First-principles data

gaseous Hf(OtBu)2, name: bis(tert-butoxo)hafnium by binary-encounter-Bethe (BEB) theory on Hartree-Fock orbitals with an ωB97M-V threshold (remark: not checked against measurements; Hartree-Fock's electronic state may differ from DFT's) -> k_ion (Maxwellian electrons, kBT = 2 eV) 2.3e-15 m³/s, k_ion (Maxwellian electrons, kBT = 3 eV) 1e-14 m³/s, k_ion (Maxwellian electrons, kBT = 5 eV) 4.7e-14 m³/s, k_ion (Maxwellian electrons, kBT = 10 eV) 2.1e-13 m³/s